Simulation summary

compound	symmetry	functional	volume [Å³/atom]
trigonal CoPdNi2	No. 156	MACE-MPA-0 (machine-learned potential)	12.2
In6Ga2TeSe7	Cm	rVV10	30.3
orthorhombic Sc4AlAs3Se3	No. 25	DFT (PBEsol)	27.7
monoclinic Sb2SSe2	No. 12	r2SCAN+D3(BJ)	26.1
stannite Cu2HgSiTe4	-	PET-OMAD-S (machine-learned potential)	27.5
TaCrMo4	P2/m	HSE06 hybrid DFT	15.2
monoclinic Ca2Pd2TeSeO12	No. 5	r2SCAN+D3(BJ)-ATM	12.4
orthorhombic Cu3AsS2Se2	No. 42	DFT (PBEsol)	19.3